Simulation summary

## Am2 Rb1 S8 Sb1 (Cm, No. 8)
r²SCAN+rVV10 results
Bader partial charge averaged over Rb sites: 0.82 e
Bader partial charge averaged over Am sites: 1.80 e
Bader partial charge averaged over Sb sites: 1.28 e
Bader partial charge averaged over S sites: -0.71 e